Within revTPSS, a neutral O interstitial in MnSe (P-3m1) (36-atom cell) is found to have a total magnetic moment per cell of 0.073 μB and a largest single-site spin moment (m_max) of 4.014 μB.
Beryllium on the lithium site in LiCr3O8 (Pnnm) (1 out of 4) was studied in DFT (PBEsol) (remark: not the ground state; doubtful: the moment doesn't fit the electron count, so bands are partly filled on this k-mesh), where its total magnetic moment per cell equals 12.88 μB and its largest single-site spin moment (m_max) equals 2.082 μB.
Carbon on the nitrogen site (site 1 of 2) in β-trisilicon tetranitride (doped with 6.25% carbon) was studied in DFT (PBE), where its total magnetic moment per cell equals 1 μB and its largest single-site spin moment (m_max) equals 0.230 μB.
Within r2SCAN meta-GGA, neutral silicon on the nitrogen site (site 8 of 8) in ordered Ge1.5Si1.5N4 (Pm) (28-atom simulation cell) is found to have a total magnetic moment per cell of 1 μB and a largest single-site spin moment (m_max) of 0.177 μB.
Within PBE+U, neutral manganese on the cobalt site in MnCoF4 (Cmm2) (24-atom simulation cell) is found to have a total magnetic moment per cell of 2 μB and a largest single-site spin moment (m_max) of 4.702 μB.
Within DFT-LDA, Bi substituting for Te (site 1 of 4) in Cd5STe4 (Cm) (1 in 12) (remark: doubtful: the moment doesn't fit the electron count, so bands are partly filled on this k-mesh) is found to have a total magnetic moment per cell of 0.555 μB and a largest single-site spin moment (m_max) of 0.085 μB.
Within DFT (PBE), Si substituting for Ga (3-fold site) in Ga2CS (P3m1) (under +2% of biaxial strain in the (0001) plane (on the ordered crystal's own axes), 1 in 18) (remark: doubtful) is found to have a total magnetic moment per cell of 0.200 μB and a largest single-site spin moment (m_max) of 0.009 μB.
Within DFT (PBEsol), carbon on the nitrogen site in a sheet of BN (boron nitride) (doped with 6.25% carbon) is found to have a total magnetic moment per cell of 1 μB and a largest single-site spin moment (m_max) of 0.450 μB.